Simulation summary

At the r²SCAN+rVV10 level, the reaction O-H* + (O)2SiHCl* → (O)3SiH* + HCl (later ligand exchange; following O-H* + SiHCl3 → O-SiHCl2* + HCl and then O-H* + O-SiHCl2* → (O)2SiHCl* + HCl; the grafted Si is bonded to two O of the surface) on amorphous SiO2 with 4.1 OH/nm² (A = 1.45 nm² per surface cell) (remark: one patch of a glass that a learned potential made) shows a TS distance between the H and Cl atoms that become bonded of 1.42 angstrom, a TS distance between the Si and O atoms that become bonded of 1.80 angstrom, a TS bond length of the O–H bond that is cleaved of 1.37 angstrom, a TS bond length of the Si–Cl bond that is cleaved of 2.71 angstrom and a lower bound on the imaginary frequency of the transition state of 426 1/cm. At the HSE06 (relaxed in HSE06) level, Cl on O's site in amorphous InGaZnO4 of low density (5.24 g/cm³) (at an O site originally bonded to Ga at 1.82 Å, Zn at 1.90 Å, In at 2.11 Å) (remark: a learned potential made the glass; not checked against measurements; one site in one model; the ion has left its site, so it's more like an interstitial near a neutral vacancy) shows a charge-state transition level (+/-) under the CBM of -0.13 eV. According to PBE0-D3(BJ), the gas-phase reaction TiEt4 + NH3 → TiEt3(NH2) + C2H6 (remark: not checked against measurements; the barrier from the reactants' complex may be much higher) has an enthalpy of activation at 298 K (one step, relative to separated reactants) of 37.0 kJ mol⁻¹ and an entropy of the transition state relative to the separated reactants at 298 K and 1 bar, single step of -182 J/(mol K). According to transition-state theory on rev-vdW-DF2//r²SCAN+rVV10, MoCl5 adsorbed on a full inhibitor layer of 3-hexyne (bound by hexyne → C6H9* + ½ H2; 2.8 per nm²) on bare TiN(100) (1.78 nm² cell, gas at 10 Pa) (remark: not checked against measurements; with estimated vibrations) has a log10 θeq of the intact molecule at 400 °C, neglecting reactions of -1.1.